- a Si dangling bond (backed by two Si and one O) near the interface of SiO2 on Si(001) (model 3), 0.8 Å into the Si from interface 2: r²SCAN (remark: one site in one model; one charge is only metastable; the same calculation in HSE06 failed its lab check) transition level above valence band of Si (0/-1) 1.11 eV